DFT results

HISS run on InB3P4 (space group P-4m2, #115) finished: theoretical smallest direct gap = 0.997 eV